Computed values

CuAlTe2 (I-42d), (100) surface, another cut / r2SCAN+rVV10 / surface formation energy: 0.88 J m-2
Au contact to GaAs(110) through H-capped 2-atomic-layer Si / GGA-PBEsol / log10 of the gap-state density at midgap: 13.12 per eV and cm² / W_sep: 0.933 J m-2
Ti5Sb3 (I4/mcm) / r²SCAN (remark: the magnetic order is undecided) / net spin moment: 0.13 μB per atom
trigonal Na₂BaTe₂ (P-3m1, No. 164) / r2SCAN+rVV10 / net spin moment: 0.00 μB per atom
MoS2: monolayer MoS2 with 1 Cl, 1 N and 1 H added, and 1 S removed, structure 7c8c3c / r²SCAN / net change in energy since the start: -1.68 eV
Ag2SnCl6 (P-31m) / GGA-PBEsol / heat of formation: -0.73 eV per atom
orthorhombic Ca₂MgSb₂ (Pnma, No. 62) / r²SCAN / mean atomic volume: 30.1 Å3/atom
SnS, doped with 10^18.85 cm⁻³ Na, grown at 300 °C with anion share 1 / HSE (33% exact exchange) defect energies in mass action (remark: in holes, at the solubility limit) / base-10 logarithm of the doping limit per cm³: 19.01